Computed values

CaSr3Cl8 (#221) was studied in DFT (r2SCAN), where its theoretical density equals 2.936 g/cc, its mean nearest-neighbor separation equals 2.964 Å, its lattice constant a equals 6.923 Å, its average nearest-neighbor distance around Sr (CN = 8) equals 3.015 Å and its average nearest-neighbor distance around Ca (CN = 8) equals 2.947 Å.

Within DFT (LDA), Rh (rhodium) (#194) is found to have a mean density of states in a window of roughly ±0.2 eV centred on E_F of 1.408 states/eV per atom and an avg. Fermi velocity v_F of 4.323 10⁵ m/s.

Within vdW-DF3-opt2, CsRbLi2Hg2Te4 (Cmm2) is found to have a theoretical bandgap of 1.4 eV.

Ba2MgO3 (P-3m1) was studied in MACE-MPA-0 (machine-learned potential), where its formation enthalpy equals -2.4 eV per atom.